Calculated properties

- IrAgCu6 [P4/mmm], neutral Cu vacancy (next to 2 Ag, 8 Cu and 2 Ir), 32-atom cell: DFT-PBEsol DOS near EF (about ±0.4 eV) 0.636 states/eV per atom
- monoclinic MoCrAsP3 [Cm]: r2SCAN+rVV10 DOS near EF (about ±0.4 eV) 0.344 states/eV per atom, mixing enthalpy with respect to Cm MoCrAs4 and Cm MoCrP4 33.57 meV/atom
- tetragonal Y-Al compound Y3Al2 [P4/mbm], neutral interstitial H atom, 30 atoms/cell: DFT-HSE06 DOS near EF (about ±0.4 eV) 0.742 states/eV per atom
- orthorhombic La-Ir compound La3Ir [Pnma]: DFT-r2SCAN volume per atom 31 Å³ per atom
- trigonal NbW2S3Se3 [P3m1], neutral missing W atom (site 2 of 2), relative to the pure elements, supercell of 36 atoms: rVV10 formation energy 4.4 eV
- tetragonal CdZn2HgSe4 (cadmium zinc mercury selenide) [I-4]: DFT-PBEsol polycrystalline P-wave velocity 3.714 km/s, transverse sound velocity vt of the polycrystalline aggregate 1.829 km/s, Debye temperature ΘD from the average sound velocity 208.4 K
- hexagonal Nb2WCN2 [P-6m2], (11-20) surface plane, t_film = 4.4 Å: PET-MAD-S 1.6 (machine-learned potential) surface energy γ 3.0 J m-2
- monoclinic Al2B3As3Sb2 [C2], Ga atom occupying an Al lattice site (site 2 of 2), 1-in-10 replacement: DFT-PBEsol (remark: doubtful: it relaxed to a cell whose proportions differ from the given one's by over 8%) DOS near EF (about ±0.4 eV) 0.163 states/eV per atom
- orthorhombic Ba-Mg-Ag compound BaMgAg [Pnma], In atom occupying a Mg lattice site, 1-in-8 replacement: DFT-HSE06 substitution energy -0.6 eV
- monoclinic BiAs3Se6 [P2_1/m], P atom occupying a Se lattice site (site 2 of 6), 1-in-24 replacement: DFT-r2SCAN a 11.69 Å, unit-cell parameter b 3.820 Å, c 12.63 Å, average of the 3 shortest interatomic distances from the doping site 2.508 Å, volume change per atom -0.171 %
- orthorhombic Mn-Fe compound Mn5Fe3 [Cmmm], neutral interstitial N atom, Mn-rich case, periodic cell with 32 atoms: r2SCAN+rVV10 (remark: doubtful: it includes the strain energy of another functional's geometry) formation energy -1.2 eV
- orthorhombic KSnH (potassium tin hydride) [Ama2], (100) surface plane, t_film = 14.0 Å: DFT (LDA) (remark: doubtful: it includes the strain energy of another functional's geometry) surface energy γ 0.5 J m-2